DFT results

1. Sc2InC (R-3m): HISS lowest zone-center optical phonon frequency (negative if imaginary) 89.08 cm-1